Computed values

Mg3Ni2Si4 in C2/m / r2SCAN meta-GGA / ⟨q_Bader⟩(Mg): 1.63 e / ⟨q_Bader⟩(Ni): -0.90 e / ⟨q_Bader⟩(Si): -0.77 e
monoclinic Ca₃S₂Cl₂ in C2/m / r2SCAN+rVV10 shifted to the HSE06 gap / n(0): 1.88 / optical dielectric constant: 3.52 / real refractive index (589 nm): 1.92 / optical anisotropy Δn in the long-wavelength limit: 0.066 / Δn at 589 nm: 0.078 / Abbe number Vd: 26
3R-Gd₂Co₇ / r2SCAN meta-GGA / D_calc: 9.23 g/cm3
orthorhombic ErZn₃ in Pnma / r2SCAN meta-GGA / mean Bader atomic volume of erbium: 16.5 Å3 / mean Bader atomic volume of zinc: 17.9 Å3
hexagonal AgAuCr₂Se₄ in P6̄m2 / r2SCAN meta-GGA / bulk modulus: 66 GPa
rhombohedral MgIr₂Zn₆ in R3̄m / r2SCAN meta-GGA / volume per atom: 14 Å³ per atom
trigonal LaAlWO₆ in P312 / r2SCAN meta-GGA / modulus of rigidity: 59.0 GPa / Young's modulus E: 157 GPa / Poisson's ratio (μ): 0.33 / D_calc: 6.43 g/cm3 / bulk modulus: 149 GPa / universal elastic anisotropy index: 1.4
Zn2MnS3 in Cc / r2SCAN meta-GGA / valence-band hole effective mass at an angle of 8° to a: 1.2 mₑ / hole effective mass along [010]: 1.5 mₑ / hole effective mass at 8° from the normal to the ab plane: 4.9 mₑ